Simulation summary

1. SnSi5 (P3m1): PET-MAD-S 1.6 (machine-learned potential) modulus of rigidity (Hill average) 44.39 GPa, Young's modulus (Voigt–Reuss–Hill average) 111.4 GPa, elastic constant C11 138.8 GPa, elastic constant C12 45.93 GPa, elastic constant C13 38.21 GPa, elastic constant C33 160.3 GPa
2. Sr2TiNbO6 (P4/mmm, no. 123), +1.6% biaxial strain in the (100) plane: DFT (PBE) mean atomic volume 13.1 A^3/atom
3. Pb7SSe3Te3 (Cm), +1.5% shear strain between [100] and [010]: DFT (PBEsol) (remark: doubtful: the cell's symmetry or starting geometry may have kept it from a lower structure) strain energy per atom 0.317 meV/atom, σ_shear 0.227 GPa
4. Li3NiIrO5 (P-1): DFT (r2SCAN) largest on-site spin moment 1.550 μB